Formula, Symmetry, Case, Theory, Remark, Isotropic hyperfine coupling constant of ¹⁷⁷Hf [MHz], b(¹⁷⁷Hf) in A∥ = a + 2b [MHz]
monoclinic HfO₂, P2₁/c, "fluorine interstitial defect next to aluminum replacing hafnium, charge -1, spin 1/2, about C1 symmetry, nucleus: Hf with 7 O at 2.06 to 2.36 Å and 1 F at 2.20 Å, 2.24 Å from the atom with the most spin", r2SCAN on HSE06 geometries, this charge is never the stable one; the isotropic part lacks core polarization, -12.4, 0.55
ordered Hf₀.₅Zr₀.₅O₂, Pc, "nitrogen replacing oxygen, polar orthorhombic phase, Hf and Zr in alternate (001) planes, charge +2, spin 1/2, on the O site with 2 Hf and 1 Zr at a mean 2.11 Å, about C1 symmetry, nucleus: Hf with 6 O at 1.99 to 2.29 Å and 1 N at 2.10 Å, 2.1 Å from the atom with the most spin", r2SCAN on HSE06 geometries, the isotropic part lacks core polarization, -17.6, 2.01
HfSiO4, I41/amd, "vacancy of O, charge -3, spin 1/2, about Cs symmetry, nucleus: Hf with 7 O at 2.09 to 2.38 Å and 1 Hf at 3.06 Å, 3.06 Å from the atom with the most spin", PBEsol on HSE06 geometries, "hardly checked against measurements for such a metal; the state is in doubt; the orbital term is left out, and may be large; the isotropic part lacks core polarization", -14.6, -2.63